First-principles data

1. A15 SnTa3: DFT (r2SCAN) shear modulus 38 GPa, Young's modulus 106 GPa
2. hexagonal FeLuO3 (P6_3cm): DFT (r2SCAN) shear modulus 78 GPa, Young's modulus 205 GPa
3. tetragonal HoPt5Si (P4/mmm): DFT (r2SCAN) shear modulus 80 GPa, Young's modulus 213 GPa
4. orthorhombic LaFeO3 (Pnma): r2SCAN+U+rVV10 shear modulus 86 GPa, Young's modulus 223 GPa [measured: Young's modulus 213 GPa (ceramic)]
5. orthorhombic Ge2La3Ni2 (Immm): DFT (r2SCAN) shear modulus 21 GPa, Young's modulus 58 GPa
6. triclinic C4H7O4N7 (P-1): r2SCAN+rVV10 shear modulus 7 GPa, Young's modulus 19 GPa
7. CaAl2O4 (P21/m): DFT (r2SCAN) shear modulus 83 GPa, Young's modulus 212 GPa
8. NbNiAs (Pnma): DFT (r2SCAN) shear modulus 79 GPa, Young's modulus 209 GPa
9. orthorhombic Ba2InS5Sb (Pnma): r2SCAN+rVV10 shear modulus 18 GPa, Young's modulus 45.8 GPa
10. orthorhombic La2O5Sr2 (Cmce): DFT (r2SCAN) shear modulus 47 GPa, Young's modulus 124 GPa
11. monoclinic C3N2Ti8 (C2/m): DFT (r2SCAN) shear modulus 117 GPa, Young's modulus 288 GPa
12. tetragonal CaCu2O4 (I4_1/a): r2SCAN+rVV10 shear modulus 61 GPa, Young's modulus 159 GPa